compound; system; method; result
gaseous GaH3(NH2Me); -; PBE0-D3(BJ); "Ga-H distance (centre to ligand) 1.568 Å; Ga-N distance (centre to ligand) 2.131 Å; intrinsic atomic orbital charge on the central Ga 0.28 e; Bader charge on the central Ga 1.20 e"
gaseous GaH3(NCMe); name: (acetonitrile)trihydridogallium; ωB97X-D3(BJ); "Ga-H distance (center to ligand) 1.575 Å; Ga-N distance 2.173 Å; H-Ga-H angle 118 degrees; smallest H-Ga-N angle 97 degrees; largest H-Ga-N angle 98 degrees"
gaseous GaH2(SMe)⁺; doublet, cation of: dihydrido(methanethiolato)gallium; ωB97X-D3(BJ); "Ga-H distance (center to ligand) 1.531 Å; Ga-S distance 2.410 Å; H-Ga-H angle 146 degrees; smallest H-Ga-S angle 106 degrees; largest H-Ga-S angle 108 degrees"
gaseous GaH; name: gallium monohydride; ωB97X-D3(BJ); Ga-H distance 1.672 Å
gaseous GaHMe⁺; singlet, cation of: hydrido(methyl)gallium; ωB97X-D3(BJ); "Ga-H distance (center to ligand) 1.524 Å; Ga-C distance 1.900 Å; C-Ga-H angle 180 degrees"
gaseous GaH2(OSiMe3)⁺; doublet, cation of: dihydrido(trimethylsiloxo)gallium; ωB97X-D3(BJ); "Ga-H distance (center to ligand) 1.544 Å; Ga-O distance 1.841 Å; H-Ga-H angle 139 degrees; smallest H-Ga-O angle 110 degrees; largest H-Ga-O angle 111 degrees"
gaseous GaH2(PH3); name: dihydrido(phosphine)gallium; ωB97X-D3(BJ); "Ga-H distance (center to ligand) 1.579 Å; Ga-P distance 2.465 Å; H-Ga-H angle 123 degrees; H-Ga-P angle 101 degrees"